compound & space group & theory & D_calc [g cm⁻³] & E_compound − E_competing phases [meV/atom] & E_coh per atom [eV atom⁻¹] & total DOS at the Fermi energy [per eV per atom] \\
\hline
Rb3CrMn2P3 & Cmme & DFT (r2SCAN) & 3.80 & 20 & 3.05 & 0.10 \\